formula	system	method	remark	result
Al(N(CH3)2)I2 adsorbed on Al/Cu-terminated θ-CuAl2(101)	-	rev-vdW-DF2	this method missed its lab check on binding energies	harmonic free energy of adsorption at 10 Pa (200 °C) -0.84 eV; harmonic free energy of adsorption at 10 Pa (300 °C) -0.54 eV; harmonic free energy of adsorption at 10 Pa (400 °C) -0.25 eV
HF adsorbed on Al/Ru-terminated RuAl(110)	-	r2SCAN+rVV10//rev-vdW-DF2	the same calculation in rev-vdW-DF2 missed its lab check on binding energies; the slab's lower magnetic state isn't used	harmonic free energy of adsorption at 10 Pa (200 °C) 0.59 eV; harmonic free energy of adsorption at 10 Pa (300 °C) 0.78 eV; harmonic free energy of adsorption at 10 Pa (400 °C) 0.96 eV
CH2CCHCCH adsorbed on η2-CuAl(001) terminated by Al and Cu (axes b < c < a)	-	RPBE//rev-vdW-DF2	the same calculation in rev-vdW-DF2 missed its lab check on binding energies	harmonic free energy of adsorption at 10 Pa (200 °C) -0.37 eV; harmonic free energy of adsorption at 10 Pa (300 °C) -0.05 eV; harmonic free energy of adsorption at 10 Pa (400 °C) 0.27 eV
C(CH2CH3)CH2CH2CH2CH ring adsorbed on Co/Si-terminated CoSi2(110)	-	optB88-vdW//rev-vdW-DF2	the same calculation in rev-vdW-DF2 missed its lab check on binding energies	harmonic free energy of adsorption at 10 Pa (200 °C) 0.12 eV; harmonic free energy of adsorption at 10 Pa (300 °C) 0.41 eV; harmonic free energy of adsorption at 10 Pa (400 °C) 0.70 eV
SiI3N(C(CH3)(NCH3))(CH3) on NiSi(010) with an Ni/Si-terminated surface, indexed with b < a < c	-	rev-vdW-DF2	this method missed its lab check on binding energies; a lower, chelated state may have been missed	harmonic free energy of adsorption at 10 Pa (200 °C) -0.27 eV; harmonic free energy of adsorption at 10 Pa (300 °C) 0.08 eV; harmonic free energy of adsorption at 10 Pa (400 °C) 0.43 eV
cyclic C(CO)CHCHCHCH adsorbed on the Rh(100) surface	-	RPBE//rev-vdW-DF2	the same calculation in rev-vdW-DF2 missed its lab check on binding energies	harmonic free energy of adsorption at 10 Pa (200 °C) -0.86 eV; harmonic free energy of adsorption at 10 Pa (300 °C) -0.56 eV; harmonic free energy of adsorption at 10 Pa (400 °C) -0.28 eV
adsorbed Ru(CO)5 on Ru(0001)	-	RPBE//rev-vdW-DF2	the same calculation in rev-vdW-DF2 missed its lab check on binding energies; a ligand is bound by another atom than usual; some starts fell apart, so it may be short-lived	harmonic free energy of adsorption at 10 Pa (200 °C) -0.66 eV; harmonic free energy of adsorption at 10 Pa (300 °C) -0.34 eV; harmonic free energy of adsorption at 10 Pa (400 °C) -0.02 eV
AlBr adsorbed on Al-terminated D023-ZrAl3(110)	-	rev-vdW-DF2	this method missed its lab check on binding energies; some starts fell apart, so it may be short-lived	harmonic free energy of adsorption at 10 Pa (200 °C) -0.72 eV; harmonic free energy of adsorption at 10 Pa (300 °C) -0.48 eV; harmonic free energy of adsorption at 10 Pa (400 °C) -0.25 eV
NO adsorbed on Si/Ti-terminated Ti5Si3(0001)	-	rev-vdW-DF2	this method missed its lab check on binding energies; the program warned about an electronic state	harmonic free energy of adsorption at 10 Pa (200 °C) -3.51 eV; harmonic free energy of adsorption at 10 Pa (300 °C) -3.25 eV; harmonic free energy of adsorption at 10 Pa (400 °C) -3.00 eV
HN(CH3)2 adsorbed on Pt(111)	-	optB88-vdW//rev-vdW-DF2	the same calculation in rev-vdW-DF2 missed its lab check on binding energies	harmonic free energy of adsorption at 10 Pa (200 °C) -0.21 eV; harmonic free energy of adsorption at 10 Pa (300 °C) 0.05 eV; harmonic free energy of adsorption at 10 Pa (400 °C) 0.31 eV
adsorbed BF3 on Ir(100)	-	r2SCAN+rVV10//rev-vdW-DF2	the same calculation in rev-vdW-DF2 missed its lab check on binding energies	harmonic free energy of adsorption at 10 Pa (200 °C) 0.72 eV; harmonic free energy of adsorption at 10 Pa (300 °C) 0.92 eV; harmonic free energy of adsorption at 10 Pa (400 °C) 1.12 eV
Al(CH3)F2 adsorbed on the Al-terminated NiAl(100) surface	-	rev-vdW-DF2	this method missed its lab check on binding energies	harmonic free energy of adsorption at 10 Pa (200 °C) -1.21 eV; harmonic free energy of adsorption at 10 Pa (300 °C) -0.95 eV; harmonic free energy of adsorption at 10 Pa (400 °C) -0.69 eV
SiH3CH3 adsorbed on Mo/Si-terminated tetragonal MoSi2(110)	-	r2SCAN+rVV10//rev-vdW-DF2	the same calculation in rev-vdW-DF2 missed its lab check on binding energies	harmonic free energy of adsorption at 10 Pa (200 °C) -0.36 eV; harmonic free energy of adsorption at 10 Pa (300 °C) -0.12 eV; harmonic free energy of adsorption at 10 Pa (400 °C) 0.12 eV
Al(Me-amd)(CH3)2 adsorbed on Al/Sc-terminated Al3Sc(111)	Me-amd: N,N'-dimethylacetamidinate	optB88-vdW//rev-vdW-DF2	the same calculation in rev-vdW-DF2 missed its lab check on binding energies	harmonic free energy of adsorption at 10 Pa (200 °C) 0.24 eV
AlH2Cl adsorbed on the Al-terminated Ni2Al3(10-11) surface	-	r2SCAN+rVV10//rev-vdW-DF2	the same calculation in rev-vdW-DF2 missed its lab check on binding energies	harmonic free energy of adsorption at 10 Pa (200 °C) -1.20 eV; harmonic free energy of adsorption at 10 Pa (300 °C) -0.95 eV; harmonic free energy of adsorption at 10 Pa (400 °C) -0.70 eV
CH3I adsorbed on Sc/Si-terminated ScSi(010) (axes c < a < b)	-	optB88-vdW//rev-vdW-DF2	the same calculation in rev-vdW-DF2 missed its lab check on binding energies	harmonic free energy of adsorption at 10 Pa (200 °C) 0.13 eV; harmonic free energy of adsorption at 10 Pa (300 °C) 0.34 eV; harmonic free energy of adsorption at 10 Pa (400 °C) 0.55 eV